First-principles data

formula & symmetry & method & remark & energy of mixing from Mg4CuZn and Mg4CuAl in the I422 structure [meV/atom] \\
\hline
tetragonal Mg$_8$Cu$_2$AlZn & P422 & LAK & doubtful: it includes the strain energy of another functional's geometry & 1.153 \\